Simulation summary

Y<sub>3</sub>CuO (Cmcm, no. 63), (100) facet, 3.6-Å-thick slab by DFT-PBEsol -> surface formation energy 1.07 J/m²
MgFe<sub>4</sub>Sn<sub>6</sub> (I-42m, no. 121), (100) facet, 9.8-Å-thick slab by optB88-vdW -> calculated band gap 0.00 eV
Ag3Cd2BiO6 (C2/m), (010) surface, 15.2 Å film by v2-sregTM (remark: doubtful) -> work function φ 5.04 eV
In<sub>6</sub>P<sub>2</sub>As<sub>3</sub>Sb (P2/m, no. 10), (110) facet, 3.4-Å-thick slab by DFT-HSE06 (remark: doubtful: this k-mesh is coarse for a metal) -> IP 4.69 eV
Zr<sub>2</sub>N<sub>2</sub>O (I4/mmm, no. 139) by SevenNet-l3i5+D3(BJ) (machine-learned potential) -> C44 13.47 GPa, VRH Poisson's ratio 0.406, isotropic aggregate V<sub>P</sub> 6.663 km/s, transverse sound velocity v<sub>t</sub> of the polycrystalline aggregate 2.655 km/s, Debye temperature (elastic) 341.4 K
Ti<sub>3</sub>VC<sub>2</sub>N<sub>2</sub> (C2/m, no. 12) by PET-OMat-S (machine-learned potential) -> lowest optical-branch frequency at the BZ center (negative for an imaginary mode) 164.3 1/cm
BeCdZnTe<sub>3</sub> (P3m1, no. 156) by GLLB-SC -> hole effective mass m<sub>h</sub>* harmonically averaged over directions 0.292 m_e
B<sub>4</sub>CO<sub>4</sub> (I-4, no. 82), (110) facet, 8.1-Å-thick slab by MVS -> IP 7.35 eV
La<sub>3</sub>PdIn<sub>11</sub> (P4/mmm, no. 123), neutral lanthanum monovacancy (V<sub>La</sub>) (12-fold site), 30-atom host supercell, chemical potentials taken from the elemental phases by BEEF-vdW (remark: doubtful: it includes the strain energy of another functional's geometry) -> formation energy 2.45 eV
HfZrSe2Te2 (P-3m1), Sb substituting for Se (next to 3 Hf), 1 in 16 by HISS -> DOS within ~0.4 eV of E<sub>F</sub> 0.112 states/eV per atom
ScCuOS (P4/nmm, no. 129), (101) facet, 6.6-Å-thick slab by DFT-HSE06 -> electron affinity (EA) 2.77 eV
Bi2SSe2 (Pnma), (001) surface, 11.2 Å film by DFT-r2SCAN -> IP 5.71 eV
Ti<sub>3</sub>NbGe<sub>5</sub>Si<sub>3</sub> (P2, no. 3) by v2-sregTM -> DOS within ~0.4 eV of E<sub>F</sub> 0.313 states/eV per atom
IrRh<sub>2</sub>Al<sub>4</sub> (Cmmm, no. 65) by DFT-r2SCAN -> B<sub>0</sub> 184 GPa
In5NAs4 (Imm2), Fe substituting for In (next to 2 N), 1 in 15 by BEEF-vdW (remark: doubtful: it includes the strain energy of another functional's geometry) -> substitution energy E<sub>sub</sub> 1.54 eV
VSn<sub>2</sub>PtS<sub>7</sub>Te (Cm, no. 8) by DFT (LDA) -> magnetic moment 0.11 μB per atom
Heusler TiCo2Al (Fm-3m), W substituting for Ti, 25% W by optB88-vdW -> DOS within ~0.4 eV of E<sub>F</sub> 0.557 states/eV per atom, spin polarization ratio near the Fermi energy 39.79 %, total spin magnetic moment of the cell 6.04 μ_B, largest local spin magnetic moment μ<sub>spin</sub> 0.796 μ_B
Ba<sub>5</sub>Ag (P4/mmm, no. 123) by DFT-PBEsol -> atomic volume 48.8 Å^3/atom
RbScGeCl6 (P312) by DFT-PBEsol -> C33 14.72 GPa, C44 7.34 GPa, VRH Poisson's ratio 0.352, isotropic aggregate V<sub>P</sub> 3.086 km/s, transverse sound velocity v<sub>t</sub> of the polycrystalline aggregate 1.476 km/s, Debye temperature (elastic) 158.4 K
Pd<sub>2</sub>Ag<sub>7</sub> (P-62m, no. 189), substitutional indium on the silver site (In<sub>Ag</sub>) (13-fold site), 1 in every 21 substituted by DFT-HSE06 (remark: doubtful) -> substitution energy E<sub>sub</sub> -0.88 eV
HgGaSbTe (R3m, no. 160), (11-20) facet, 6.6-Å-thick slab by PET-OMAD-S (machine-learned potential) -> surface formation energy 0.31 J/m²
rutile ruthenium dioxide by DFT-r2SCAN -> C33 580.6 GPa, C44 123.0 GPa, VRH Poisson's ratio 0.335
stannite Cu<sub>2</sub>ZnSiTe<sub>4</sub>, substitutional niobium on the silicon site (Nb<sub>Si</sub>), 1 in every 4 substituted by vdW-DF-C09 (remark: doubtful: the moment doesn't fit the electron count, so bands are partly filled on this k-mesh) -> total spin magnetic moment of the cell 0.778 μ_B, largest local spin magnetic moment μ<sub>spin</sub> 0.701 μ_B
Li<sub>2</sub>AlGaTe<sub>4</sub> (I-4, no. 82) by HSE06@PBE -> calculated band gap 2.37 eV